| compound | case | method | remark | result |
|---|---|---|---|---|
| adsorbed SiHCl3 on the silicon-terminated (10-12) surface of TaSi2 already bearing 7.9 CH3O per square nanometer | surface cell area 1.53 nm² | rev-vdW-DF2 | this method missed its lab check on clean surfaces; the surface itself rearranges; the layer rearranges into a lower form than its reference; an adsorbed state may be short-lived; the layer has a lower arrangement that the search missed; the search may have missed a lower arrangement of the layer; may include a further rebuilding of the surface | adsorption energy (negative if bound) -0.48 eV |
| TS2 of the OH⁻-mediated Ge-Si bond cleavage with N(CH3)4⁺ in water for the SiGe model cluster GeH3-SiH3 | 3 further explicit waters, etchant at 1 mol/L, its parts already together, direct path with no adduct; at this point: H transfer | B3LYP-D4/C-PCM | - | Ge-Si distance (bond to the leaving group) 4.165 Å; magnitude of the imaginary frequency 1171 cm-1 |